First-principles data

We ran r²SCAN+rVV10 on the (10-10) face of hexagonal ScAlCO (No. 186) and found that its surface energy per unit area is 1.8 J/m2.

When the (001) face of monoclinic Tb2MgIr2 (No. 15) is calculated with r2SCAN meta-GGA, the surface energy per unit area is 1.4 J/m2.